First-principles data

[HSE] SiO2/Si(001):La_Si, interface site, abrupt model, 1.69 × 10¹⁴ atoms per square centimeter (remark: includes band bending; a lone dopant may differ; an idealized interface; this method failed its lab check): potential step from the dopant (rise of SiO2's bands against Si's) = 1.51 eV
[r²SCAN] ZnO(0001) contacted by Zr5Si3: interface energy = -3.15 J/m²
[r²SCAN with HSE06 band edges] diamond(001) contacted by PtSn2 (remark: this method failed its lab check): electron barrier = 4.50 eV, hole barrier = 0.80 eV
[r²SCAN+rVV10] Sn(100) on Al-ended AlB2(10−14) (aluminium diboride structure): work of separation = 1.25 J/m², work of adhesion (at most twice the metal's surface energy) = 1.19 J/m², contact angle = 0 degrees, spacing = 2.01 Å
[r²SCAN+rVV10] Ge2ON2(110)/ZnAl2O4(111) interface: shortest distance across = 1.81 Å
[r²SCAN] CaMg2 on 4H-SiC(0001): interface energy = 1.31 J/m²
[r²SCAN] InP(001) contacted by La2Sn5: interface energy = -0.05 J/m²
[r²SCAN+rVV10] TaN(10-10) [P-62m]/TaO2(100) interface: work of separation = 5.21 J/m², shortest distance across = 2.12 Å, contact potential = 0.43 eV
[r²SCAN+rVV10] Nb3Si(100)/TlF(100) interface (remark: this method failed a lab check: work of separation): work of separation = 1.31 J/m²
[r²SCAN+rVV10 with HSE06 band edges] HgCdTe2(001) [zincblende (100)]/PbTe(100) junction: valence offset (film less substrate) = -0.40 eV
[r²SCAN with HSE06 band edges] RhSi on Si(001), with segregated B (remark: this method failed its lab check): electron barrier = 0.79 eV, hole barrier = 0.33 eV
[r²SCAN+rVV10] PtTe2(0001)/Nb2B3(111) interface: work of separation = 1.23 J/m², shortest distance across = 2.30 Å, contact potential = 0.13 eV
[r²SCAN] H-terminated diamond(001) contacted by C49-TiSi2: interface energy = 1.63 J/m²
[r²SCAN] NiAs on GaAs(001): interface energy = 0.97 J/m²
[r²SCAN+rVV10] Cu(111)/Cu2GeSe3(010) interface: shortest distance across = 2.32 Å, interface dipole = 0.03 eV
[r²SCAN with HSE06 band edges] 4H-SiC(000-1) contacted by MgAg (remark: this method failed its lab check): electron barrier = 1.94 eV, hole barrier = 1.19 eV